First-principles data

Crystal, Symmetry, Case, Functional, Remark, Result
CH3I* dissociation into CH3* and I* on the Si-terminated C49-TiSi2(021) surface (a < c < b), -, -, RPBE//rev-vdW-DF2, not checked against measurements, reaction energy at infinite separation of the adsorbed species -1.78 eV
interstitial H in amorphous Ga-Zn oxide (Ga:Zn = 1:5), -, "charge +1, as a hydroxyl whose O is bonded to Ga at 1.93 Å, Zn at 2.13 Å, Zn at 2.19 Å, with the next O 1.83 Å from H", DFT-r2SCAN, a learned potential made the glass; this method's wavenumbers just missed their lab check, O-H stretching vibration wavenumber without anharmonic correction 3216 1/cm; interatomic distance of the O–H bond 0.993 Å; Bader charge of the hydrogen atom 0.62 e
CaTiO3 perovskite, -, "stress-free, space group Pnma, pseudocubic axes a ≤ b ≤ c, single domain at 0 K and fixed strain", DFT (LDA), the same calculation in r2SCAN+rVV10 missed its lab check; the soft mode is very sensitive to the pseudopotentials; r2SCAN+rVV10 overestimates undoped CaTiO3's permittivity, effective k value along c over ±1 MV/cm 149; c-axis induced polarization at E = 1 MV/cm 13.07 μC cm⁻²; stored energy density ∫E dP from 0 to 1 MV/cm along c 5.55 J/cm³
a-InGaO (In:Ga = 3:1), -, "O atom (of a hydroxyl; neighbours Ga at 2.12 Å (which has 5 O), In at 2.23 Å (5 O), In at 2.25 Å (5 O); H at 0.989 Å; 0.99 Å from the defect) at interstitial H (charge +1; as a hydroxyl; nearest metals In at 2.4 Å, Ga at 2.6 Å, In at 2.7 Å, In at 2.9 Å and Ga at 3.2 Å), 1 eV broadening, energy scale calibrated to ZnO's measured peak", r²SCAN with half a core hole, not checked against measurements; a learned potential made the glass, "O K-edge XANES peak height (absolute cross section, peak 1 of 2) 0.83 Mb; absolute height of the 2nd of 2 peaks in the oxygen K-edge absorption spectrum 1.52 Mb"
diamond-cubic Si Σ3 (22-1)/(001)[1-10] ATGB, -, -, DFT-HSE06, not checked against measurements, work of separation 2.61 J/m²
Al-for-Ni substitution at the (101) twin boundary of MnP-structure NiSi, -, 0.99 solute atoms per nm², DFT-PBEsol, not checked against measurements; a lower structure may exist, segregation energy from the same sort of site in bulk NiSi (negative if bound) at the most stable site -1.71 eV
hexagonal WB4 (tungsten tetraboride), P63/mmc, -, RPBE//rev-vdW-DF2, not checked against measurements, Gibbs free energy of formation at 200 °C (harmonic approximation) -0.239 eV/atom; Gibbs free energy of formation at 300 °C (harmonic approximation) -0.239 eV/atom; Gibbs free energy of formation at 400 °C (harmonic approximation) -0.240 eV/atom
"Hf(NEtMe)4 adsorbed on hydroxylated α-Al2O3(0001), with 15.3 bridging OH per nm²", -, "coverage 0.73 per nm², intact", ωB97M-V//r²SCAN+rVV10, not checked against measurements, "energy of adsorption, negative when adsorption is favorable -1.21 eV"
SiO2 with an amorphous structure, -, "one CO2 molecule, at one cell's lowest site, centred 2.8 Å from the nearest atom of the undisturbed glass, closest contact C to O 2.84 Å", rev-vdW-DF2 on r²SCAN+rVV10 geometries, not checked against measurements; a learned potential made the glass, incorporation energy relative to the isolated gas species (negative if bound) -0.37 eV
amorphous In-Ga-Zn oxide (In:Ga:Zn = 4:2:3), -, "Zn atom (bonded to 4 O at 1.89 to 2.03 Å), defect-free, quenched sample 6", LAK on r²SCAN geometries, such values missed their lab check; a learned potential made the glass, ⁶⁷Zn C_Q 25.2 MHz
Al–Cl scission in adsorbed Al(CH3CH(CH2)CH3)3Cl yielding surface-bound Al(CH3CH(CH2)CH3)3 and Cl fragments on Al/Rh-terminated RhAl(110), -, -, harmonic transition-state theory on r²SCAN+rVV10//rev-vdW-DF2, "the same calculation in rev-vdW-DF2 missed its lab check on barriers; the barrier may be too low, as DFT didn't follow the whole path", base-10 logarithm of the forward reaction rate constant in s⁻¹ at 200 °C 8.0; base-10 logarithm of the forward reaction rate constant in s⁻¹ at 300 °C 8.9; base-10 logarithm of the forward reaction rate constant in s⁻¹ at 400 °C 9.6; base-10 logarithm of the per-site reverse rate constant in s⁻¹ at 300 °C and unit coverages 4.8
"β-Si3N4 (0001) surface with NH2 and NH densities of 6.0 and 6.0 nm⁻², respectively", -, "reaction N-H* + Si2H6 → N-SiH3* + SiH4 (first ligand exchange), 1.50 nm² cell", transition-state theory on ωB97M-V//r²SCAN+rVV10, r2SCAN+rVV10 missed its lab check on barriers, "base-10 logarithm of the rate constant (s⁻¹) at 300 °C, with the adsorbed state as the initial state 0.4; base-10 logarithm of the rate constant (s⁻¹) at 400 °C, with the adsorbed state as the initial state 2.2"
amorphous InGaZnO4, -, "In atom (bonded to 5 O; 3.92 Å from the defect) at an O vacancy holding two H (charge 0; as two H on metals; the missing O was bonded to 2 In and 1 Ga; nearest metals In at 2.0 Å, Ga at 2.0 Å, In at 2.9 Å, Ga at 3.6 Å and Ga at 3.9 Å)", DFT-r2SCAN, "such values missed their lab check, which had only other elements; a learned potential made the glass; includes a lasting rearrangement of the glass", quadrupole coupling constant C_Q of ¹¹⁵In -145 MHz; EFG asymmetry parameter η 0.60
a-InZnO (In:Zn = 1:1), -, "Zn atom (neighbours O at 1.97, 1.99, 2.17 and 2.24 Å; H at 1.68 Å; nearest metal Zn at 2.83 Å; 1.68 Å from the defect) at interstitial H (charge -1; as H on metal; nearest metals Zn at 1.7 Å, In at 1.8 Å, Zn at 2.7 Å, Zn at 2.8 Å and Zn at 2.8 Å)", DFT-r2SCAN, such values missed their lab check; a learned potential made the glass; usually not the lowest form at this charge, ⁶⁷Zn C_Q -21.1 MHz; EFG asymmetry parameter η 0.78
reaction Rh(cod)(Cp)* → Rh(cyclo[CCHCHCHCH])(cod)* + H* on Rh(111), -, "cod: 1,5-cyclooctadiene", rev-vdW-DF2, this method missed its lab check, "activation energy (Ea) relative to the adsorbed reactant state 0.51 eV; Ea,app (from the gas-phase reactant) -1.04 eV"
"near-interfacial V_O in an amorphous Al2O3/In3GaZn2O8 bilayer, both layers amorphous", -, "2.1 Å into the amorphous Al2O3 from interface 2, at a site bonded to 2 Al", DFT-HSE06, one site in one model; one charge is only metastable; this method missed its lab check, "ε(+1/0) − E_VBM, a-In3GaZn2O8 2.42 eV; depth of the (+1/0) defect level below the conduction band edge of amorphous In3GaZn2O8 -0.16 eV; ε(+1/0) − E_VBM, a-Al2O3 2.83 eV; depth of the (+1/0) defect level below the conduction band edge of amorphous Al2O3 2.61 eV"
Ta2AlC, P63/mmc, "Al migration by the vacancy mechanism, self-diffusion", DFT-r2SCAN, this method missed its lab check; diffusion in real samples may be far faster, "diffusion activation energy at the equilibrium vacancy concentration, bulk Al reference 3.60 eV"
monoclinic hafnia, P21/c, "W at an interstitial site (W_i), charge -1, spin 1/2, about C1 symmetry, nucleus: W with 5 O at 2.11 to 2.28 Å and 2 Hf at 2.55 to 2.58 Å, part of the defect and with the most spin", r²SCAN on HSE06 geometries, -, spin density integrated over the atom's Voronoi cell 0.679 electrons
body-centered tetragonal niobium dioxide, I41/a, "As-for-O substitution (As_O), on the 16f site with 3 Nb neighbours at a mean 2.08 Å", DD-RSH-CAM, this charge state isn't settled, "shortest As–Nb separation, defect charge +1 2.44 Å; As off-site displacement, q = +1 0.61 Å; shortest As–Nb separation, defect charge -1 2.49 Å; As off-site displacement, q = -1 0.64 Å"
amorphous oxide with a metal composition of In:Ga:Zn = 1:1:4, -, "12 Ga atoms, defect-free, quenched sample 1", LAK on r²SCAN geometries, such values missed their lab check; a learned potential made the glass, ⁷¹Ga C_Q magnitude averaged over all sites 15.6 MHz; mean absolute ⁷¹Ga C_Q of the 11 GaO4 sites 15.0 MHz
monoclinic Al7BN8, Cm, "Zr-for-B substitution (Zr_B), an ordered alloy", DD-RSH-CAM, this method missed its lab check on levels, "zero-phonon line energy E_ZPL for capture of a hole by the defect with charge 0 4.65 eV; lattice relaxation energy for hole capture by the 0 charge state 0.83 eV; mean phonon energy of the q → q + 1 hole-capture transition with q = 0 82 meV; S (Huang–Rhys, lower bound) for h⁺ capture at q = 0 10.1; classical energy barrier for hole capture by multiphonon emission at charge 0 4.43 eV; PL band maximum ħω_max for radiative capture of a VBM hole in charge state 0 3.82 eV"
"Mo(110), with half a layer of O in threefold hollows (2×1)", -, "N atom (in C8H24N4Ta; bonded to 2 C and Ta, and to Mo of the surface) of reacted Ta(NMe2)5 (split into C8H24N4Ta (on Mo and O) and C2H6N (on Mo)), coverage 0.89 per nm²", r²SCAN on r²SCAN+rVV10 geometries, other products may be lower, "Bader effective charge of nitrogen in the ground state -1.24 e; Bader atomic charge q(N) in the core-hole final state, hole charge counted -1.19 e; Bader electrons gained by the adsorbate upon core-hole creation (overestimates the charge transfer) 0.54"
reaction CH3OH* → CH3* + OH* on δ-Ni2Si(100), -, -, non-spin-polarized r²SCAN+rVV10//rev-vdW-DF2 in VASP, the same calculation in rev-vdW-DF2 missed its lab check; these minima needn't be the lowest, "forward reaction barrier relative to the local minimum directly before the TS 1.384 eV; reverse reaction barrier, Eb,rev, from the minimum reached by downhill relaxation from the TS to the product side 1.043 eV"
aqueous cleavage of the Si-O bond of Si(OSiH3)2F-OSiH3 (a cluster model of SiO2) by water (helped by NH4⁺), -, "3 further explicit waters, etchant at 1 mol/L, associative path", LC-ωPBE-D3(BJ)/SMD//B3LYP-D4, "this method missed its lab check; in ωB97M-V/SMD it lies below a neighboring minimum, so is no barrier from that side", "relative free energy of the second transition structure (H transfer) at 25 °C, with the sum of the isolated reactants set to zero 52.9 kJ mol⁻¹; Gibbs free energy change at 25 °C from the isolated reactants to the third transition state (transfer of hydrogen) 61.6 kJ mol⁻¹; Gibbs free energy change at 25 °C on going from the separated reactants to transition state 4 (breaking of the Si-O bond) 63.6 kJ mol⁻¹"